Calculated properties

amorphous Ga-Zn mixed oxide with a molar Ga-to-Zn ratio of 1:5, Zn atom (bonded to 4 O and 1 H; to 4 O without the defect; 2.23 Å from the defect) at an O vacancy holding one H (charge -1; as H on metal; the missing O was bonded to 2 Ga and 1 Zn; nearest metals Ga at 1.4 Å, Ga at 1.6 Å, Zn at 1.7 Å, Zn at 3.2 Å and Zn at 3.3 Å) by LAK on r²SCAN geometries (remark: such values missed their lab check; a learned potential made the glass; it may ionize in a larger cell; metals trap two of the electrons, and in HSE06 such forms are almost never as stable as charge +1) → ⁶⁷Zn NQCC (C_Q) 18.7 MHz
amorphous In-Zn mixed oxide with a molar In-to-Zn ratio of 1:2, Zn atom (bonded to 4 O; 3.44 Å from the defect) at interstitial H (charge -1; as a hydroxyl; nearest metals Zn at 2.3 Å, Zn at 2.4 Å, In at 2.8 Å, Zn at 3.0 Å and In at 3.0 Å) by LAK on r²SCAN geometries (remark: such values missed their lab check; a learned potential made the glass; it may ionize in a larger cell; metals trap two of the electrons, and in HSE06 such forms are almost never as stable as charge +1) → ⁶⁷Zn NQCC (C_Q) 23.7 MHz
amorphous indium gallium zinc oxide with an atomic ratio of In:Ga:Zn = 1:3:6, Zn atom (bonded to 4 O; 3.71 Å from the defect) at interstitial H (charge -1; as H on metal; nearest metals Zn at 1.7 Å, Zn at 1.7 Å, Zn at 3.1 Å, Zn at 3.1 Å and Zn at 3.3 Å) by r²SCAN (remark: such values missed their lab check; a learned potential made the glass; usually not the lowest form at this charge) → ⁶⁷Zn NQCC (C_Q) 11.4 MHz, electric-field-gradient (EFG) asymmetry η 0.62
amorphous In-Zn mixed oxide with a molar In-to-Zn ratio of 1:5, Zn atom (bonded to 5 O at 2.00 to 2.40 Å), defect-free, quenched sample 5 by HSE06 on r²SCAN geometries (remark: such values missed their lab check; a learned potential made the glass) → ⁶⁷Zn NQCC (C_Q) -11.6 MHz
amorphous In-Zn oxide (In:Zn = 1:3), Zn atom (bonded to 4 O; 2.59 Å from the defect) at interstitial H (charge -1; as a hydroxyl; nearest metals In at 2.5 Å, Zn at 2.5 Å, Zn at 2.6 Å, Zn at 2.6 Å and Zn at 2.7 Å) by LAK on r²SCAN geometries (remark: such values missed their lab check; a learned potential made the glass; it may ionize in a larger cell; metals trap two of the electrons, and in HSE06 such forms are almost never as stable as charge +1; includes a lasting rearrangement of the glass) → ⁶⁷Zn NQCC (C_Q) 19.0 MHz